First-principles data

orthorhombic Sr2Ga2O5 (space group Pbca, orthorhombic)
functional: DD-r2SCANH with spin-orbit coupling
energy by which the lowest direct gap exceeds the band gap with the DD-r2SCANH functional: 0.00 eV

tetragonal Sr2Ca2Bi2O (space group I4/mmm, tetragonal)
functional: DD-r2SCANH with spin-orbit coupling
energy by which the lowest direct gap exceeds the band gap with the DD-r2SCANH functional: 0.13 eV

rhombohedral Sr3SmRhO6 (space group R-3c, rhombohedral)
functional: DD-r2SCANH
remark: 4f levels left out
energy by which the lowest direct gap exceeds the band gap with the DD-r2SCANH functional: 0.06 eV

Mg4ZnSe5 (space group R3m)
functional: DD-r2SCANH with spin-orbit coupling
energy by which the lowest direct gap exceeds the band gap with the DD-r2SCANH functional: 0.00 eV